Calculations on aragonite-type AmBO3 with r²SCAN yield an effective mass of holes in the c direction of 38 m_0 and a hole eff. mass (b direction) of 42 m_0.

Calculations on Sr(PF6)Cl (R3m) with r²SCAN yield an effective hole mass parallel to the ab plane of 36 m_0 and an effective mass of holes in the c direction of 32 m_0.

Calculations on LiPtH2F8 (P-1) with r2SCAN+rVV10 yield a hole effective mass m_h* at 4° from [010] of 13 m_0 and a hole effective mass at 11° from [101] of 37 m_0.

With r2SCAN+rVV10, we obtain for Na5InCl6 (C2/m) a [101] hole mass of 1.6 m_0, a hole eff. mass (b direction) of 20 m_0 and a [10−1] hole mass of 42 m_0.

With r2SCAN+U, we obtain for MgFe4(PO4)4 (P-1) a hole eff. mass (b direction) of 8.9 m_0.

With r²SCAN, we obtain for K3MnH5 (I4/mcm) an effective hole mass parallel to the ab plane of 14 m_0 and an effective mass of holes in the c direction of 19 m_0.

With r2SCAN+U, we obtain for CaNi3(CO3)4 (R32) an effective hole mass parallel to the ab plane of 2.1 m_0 and an effective mass of holes in the c direction of 5.7 m_0.

Calculations on C16H9N3O2S2 (P21) with r2SCAN+rVV10 yield a hole eff. mass (b direction) of 3.0 m_0, a m_h at 11° to [100] of 3.2 m_0 and a hole eff. mass (11° from ab-plane normal) of 5.7 m_0.

With r2SCAN+U, we obtain for TlMg4Mn6O15 (R32) an effective hole mass parallel to the ab plane of 0.98 m_0 and an effective mass of holes in the c direction of 0.86 m_0.

With r²SCAN, we obtain for Rb2Li3F5 (Ibam) an effective mass of holes in the c direction of 1.3 m_0, a hole eff. mass (b direction) of 20 m_0 and an effective hole mass parallel to a of 49 m_0.

With r²SCAN, we obtain for In2Zr3OF12 (R-3m) an effective hole mass parallel to the ab plane of 3.2 m_0.

Calculations on CrGeNbO6 (P42nm) with r2SCAN+U yield an effective hole mass parallel to the ab plane of 2.3 m_0.

With r2SCAN+rVV10, we obtain for Cs4PbCl6 (R-3c) an effective hole mass parallel to the ab plane of 8.1 m_0 and an effective mass of holes in the c direction of 16 m_0.

Calculations on C11H10N2O3 (P21/m) with r2SCAN+rVV10 yield a hole eff. mass (b direction) of 25 m_0 and a valence-band hole effective mass at an angle of 29° to the reciprocal axis a* of 30 m_0.

With r2SCAN+rVV10, we obtain for CsNbBr3Cl3 (R3m) an effective hole mass parallel to the ab plane of 1.6 m_0 and an effective mass of holes in the c direction of 5.2 m_0.

Calculations on TbYCu2O4 (P-3m1) with r²SCAN yield an effective hole mass parallel to the ab plane of 2.7 m_0 and an effective mass of holes in the c direction of 8.7 m_0.

Calculations on CaV4O10 (Pmm2) with r2SCAN+U yield an effective hole mass parallel to a of 3.9 m_0 and a hole eff. mass (b direction) of 34 m_0.

With r²SCAN, we obtain for Ca3SeO6 (R-3) an effective hole mass parallel to the ab plane of 3.9 m_0 and an effective mass of holes in the c direction of 5.8 m_0.

Calculations on Fr(NH3)NH2 (Pnma) with r²SCAN yield a hole eff. mass (b direction) of 4.5 m_0, an effective mass of holes in the c direction of 11 m_0 and an effective hole mass parallel to a of 26 m_0.

Calculations on YCmSe3 (Cmcm) with r2SCAN+rVV10 yield an effective mass of holes in the c direction of 0.28 m_0, a hole eff. mass (b direction) of 1.3 m_0 and an effective hole mass parallel to a of 1.4 m_0.

With r²SCAN, we obtain for Cs3Ba(PO4)2 (C2/m) a hole effective mass at 4° from [101] of 2.6 m_0, a hole effective mass at 12° from [10−1] of 23 m_0 and a hole eff. mass (b direction) of 37 m_0.

Calculations on Li3Mn2US6 (C2/m) with r²SCAN yield a hole band mass in a direction inclined at 18° to [001] of 0.95 m_0, a hole eff. mass (b direction) of 1.6 m_0 and a valence-band hole effective mass at an angle of 18° to the reciprocal axis a* of 2.0 m_0.

With r2SCAN+rVV10, we obtain for C10H5ClO3 (P-1) a hole effective mass at 11° from [111] of 9.1 m_0 and a hole effective mass at 21° from [11−1] of 24 m_0.

Calculations on C15H16N5O3 (P-1) with r2SCAN+rVV10 yield an effective hole mass parallel to a of 17 m_0.

With r²SCAN, we obtain for K3Cm(PO4)2 (P21/m) a hole eff. mass (b direction) of 5.2 m_0 and a hole band mass in a direction inclined at 5° to [001] of 40 m_0.

Calculations on Sr3GaSb3 (Cmce) with r2SCAN+rVV10 yield an effective mass of holes in the c direction of 0.32 m_0, a hole eff. mass (b direction) of 0.51 m_0 and an effective hole mass parallel to a of 0.82 m_0.

With r²SCAN, we obtain for Cu4Zr7S16 (R3m) an effective hole mass parallel to the ab plane of 1.1 m_0 and an effective mass of holes in the c direction of 0.97 m_0.

Calculations on Fe(OH)Br (C2/m) with r2SCAN+U+rVV10 yield a hole band mass in a direction inclined at 18° to [001] of 12 m_0, a valence-band hole effective mass at an angle of 18° to the reciprocal axis a* of 14 m_0 and a hole eff. mass (b direction) of 27 m_0.

With r2SCAN+rVV10, we obtain for Lu(OH)2Cl (Pnma) an effective mass of holes in the c direction of 0.80 m_0, an effective hole mass parallel to a of 3.8 m_0 and a hole eff. mass (b direction) of 4.7 m_0.

With r²SCAN, we obtain for Bi(SeO3)Cl (P212121) a hole eff. mass (b direction) of 7.0 m_0, an effective mass of holes in the c direction of 8.1 m_0 and an effective hole mass parallel to a of 15 m_0.

Calculations on TlMnInCl4 (P21/m) with r2SCAN+U+rVV10 yield a hole band mass in a direction inclined at 4° to [001] of 1.2 m_0, a hole eff. mass (b direction) of 2.5 m_0 and a valence-band hole effective mass at an angle of 4° to the reciprocal axis a* of 7.3 m_0.

With r²SCAN, we obtain for MgSnP2O7 (P-1) a hole effective mass at 16° from [110] of 3.0 m_0, a hole effective mass at 9° from [1−11] of 9.6 m_0 and a hole effective mass at 16° from [1−1−1] of 21 m_0.